Pt5 Zn1 [C2/m, #12] / r2SCAN / lowest optical phonon at the zone centre (negative if imaginary): 59.12 cm⁻¹
As2 Ga3 In1 Sb2 [P3m1, #156] / LDA / volume: 26.4 Å³/atom
CdAlPS [R3m] / PBEsol / static dielectric constant: 10.1
Y2NiZnSi2 [Pmm2] / HSE06 (remark: without LO-TO splitting) / highest zone-center phonon frequency: 360 cm-1
CsNa2BN2 [I4/mmm] / PBEsol / hole mass (harmonic mean over directions): 2.736 m_e / shear modulus (Hill average): 21.50 GPa / Young's modulus (Hill average): 55.47 GPa / elastic constant C11: 74.92 GPa / elastic constant C12: 30.95 GPa
F6 Rh1 Zn1 [R-3, #148], ε_biax = +2.4% in the (0001) plane / SevenNet-0 (machine-learned potential) / lowest optical phonon at the zone centre (negative if imaginary): 94.29 cm⁻¹
Al1 Au1 Zr1 [P63mc, #186] / PET-OMat-S (machine-learned potential) / lowest optical phonon at the zone centre (negative if imaginary): 85.06 cm⁻¹
Al6 In1 P7 [Imm2, #44] / PBEsol / bulk modulus: 84 GPa
Sr2Ca2Mg2As3P [Cm] / r2SCAN / volume: 26.1 Å³/atom
Ga1 Na1 O4 Zn2 [I-42m, #121], ε_biax = +2% in the (110) plane / HSE06 / calculated band gap: 3.30 eV
As1 Be1 Cs2 P1 Rb2 [R3m, #160], ε_biax = +1.5% in the (0001) plane / DD-r2SCANH / calculated smallest direct gap: 2.270 eV
HfTiLi [P4/nmm] / MS2 / density of states within about 0.2 eV of the Fermi level: 0.912 states/eV per atom
Pd2Ga3 [P-3m1] / SG4 / formation energy: -0.57 eV/atom
Ge2 Pt2 Rh1 [P-3m1, #164] / LDA (VWN) / density of states within about 0.2 eV of the Fermi level: 0.562 states/eV per atom
Hg3 Te5 Zn2 [I-4m2, #119], +1.2% uniaxial strain parallel to [001] / BEEF-vdW / energy relative to the unstrained cell: 0.371 meV/atom / uniaxial stress, positive in tension: 0.295 GPa
Sr5EuMg2Ag4 [I4/mmm] / PBEsol / bulk modulus: 29 GPa